Computed values

crystal; space group; case; method; result
monoclinic RuNiSi2; P2_1, monoclinic; +1.6% uniaxial strain along [001]; DFT (PBEsol); "longest Si bond length in the first coordination shell 2.923 Å; mean transverse strain ε_trans -0.488 %"
monoclinic ordered Ge0.125Si0.875; Cm, monoclinic; at 2 GPa; DFT (PBEsol); "longest Si bond length in the first coordination shell 2.381 Å; (V − V_0)/V_0 -2.083 %"
monoclinic ordered NiSi0.25Ge0.75; Pm, monoclinic; -2.4% biaxial strain in the (100) plane; r2SCAN meta-GGA; "longest Si bond length in the first coordination shell 2.394 Å; strain perpendicular to the (100) plane 2.659 %"
monoclinic Sn2GeSiO8; P2/m, monoclinic; +0.75% biaxial strain in the (001) plane; DFT (PBE); "longest Si bond length in the first coordination shell 1.912 Å; strain perpendicular to the (001) plane -0.833 %"
monoclinic Ge2Si; C2/m, monoclinic; +1% biaxial strain in the (001) plane; DFT (PBEsol); "longest Si bond length in the first coordination shell 2.425 Å; strain perpendicular to the (001) plane -0.620 %"
monoclinic ordered Si0.5Sn0.5; Cm, monoclinic; +0.75% biaxial strain in the (001) plane; r2SCAN meta-GGA; "longest Si bond length in the first coordination shell 2.616 Å; strain perpendicular to the (001) plane -0.486 %"
orthorhombic SnGe2SiO8; Immm, orthorhombic; +1.5% uniaxial strain along [001]; DFT (PBEsol); "longest Si bond length in the first coordination shell 2.002 Å; mean transverse strain ε_trans -0.133 %"
orthorhombic nickel monosilicide; Pmmn, orthorhombic; -4.5% uniaxial strain along [001]; r2SCAN meta-GGA; "longest Si bond length in the first coordination shell 2.625 Å; mean transverse strain ε_trans 1.558 %"